First-principles data

Ba$_2$H$_3$Br (space group P$\bar{3}$m1, no. 164), at the lattice parameters of Ba$_2$H$_3$I by LDA -> lowest optical phonon at the zone centre (negative if imaginary) 65.30 cm⁻¹, mean electronic relative permittivity 4.578, long-wavelength refractive index (mean over directions) 2.140, birefringence (extraordinary less ordinary index) -0.156
ordered InSb$_{0.6}$As$_{0.4}$ (space group C2, no. 5) by PBEsol -> shear modulus (Hill average) 22.41 GPa, Young's modulus (Hill average) 58.07 GPa, Poisson's ratio (Hill average) 0.296, Vickers hardness (empirical estimate) 3.384 GPa, longitudinal speed of sound in a polycrystal 3.691 km/s, transverse speed of sound in a polycrystal 1.988 km/s
In$_4$NAs$_3$ (space group Amm2, no. 38), at the lattice parameters of In$_4$NP$_3$ by r2SCAN -> density of states within about 0.2 eV of the Fermi level 0.112 states/eV per atom
purple plague (AuAl$_2$) (space group Fm$\bar{3}$m, no. 225), (001) biaxial strain, ε = +1.2% by r²SCAN-L -> density of states within about 0.2 eV of the Fermi level 0.310 states/eV per atom, mean Fermi velocity 10.61 10⁵ m/s, energy relative to the unstrained cell 1.732 meV/atom, mean in-plane stress, positive in tension 1.329 GPa
Sc$_2$RuAg$_2$ (space group I4/mmm, no. 139) by PBEsol -> density of states within about 0.2 eV of the Fermi level 0.449 states/eV per atom, shear modulus (Hill average) 51.51 GPa, Young's modulus (Hill average) 135.5 GPa, elastic constant C11 194.9 GPa, elastic constant C12 88.94 GPa, elastic constant C13 95.67 GPa
SnSi$_4$C$_3$Ge$_2$ (space group Cm, no. 8) by PBEsol -> density of states within about 0.2 eV of the Fermi level 0.111 states/eV per atom
Al$_2$SiS (space group I$\bar{4}$2d, no. 122), uniaxial strain ε = -1% along [100] by r2SCAN -> volume 21.5 Å³ per atom
BClBrI (space group P2$_1$/m, no. 11) by r²SCAN+D3(BJ) -> calculated band gap 3.63 eV